{"compound": "Na2Ir3CuB4", "space_group": "C2", "method": "PBE", "magnetic moment per atom [Bohr magnetons per atom]": 0.00}
{"compound": "As2TeSe2", "space_group": "C2", "method": "r²SCAN+D4", "mass density [g cm⁻³]": 4.78, "energy relative to competing phases [meV atom⁻¹]": 47}
{"compound": "Sc2IrAg", "space_group": "Fm-3m", "method": "PBE", "magnetic moment per atom [Bohr magnetons per atom]": 0.00}
{"compound": "KNiO2", "space_group": "C2/m", "system": "start: r²SCAN", "method": "DFT (r²SCAN)", "band gap of the r2SCAN starting point for G0W0 [eV]": 0.78}
{"compound": "TiVB4", "space_group": "P6/mmm", "method": "r2SCAN", "magnetic moment per atom [Bohr magnetons per atom]": 0.00}
{"compound": "LiGaSn", "space_group": "P63mc", "method": "r2SCAN", "mass density [g cm⁻³]": 5.18, "energy relative to competing phases [meV atom⁻¹]": 28, "cohesion energy [eV atom⁻¹]": 2.84, "DOS at E_F [per eV per atom]": 0.093}
{"compound": "Ir3AgZn4", "space_group": "Im-3m", "method": "r2SCAN", "mean atomic volume [Å³/atom]": 13.8}
{"compound": "ordered K0.25Na0.75Si", "space_group": "Cc", "method": "HSE06", "calculated smallest direct band-gap energy E_g,dir [eV]": 1.77}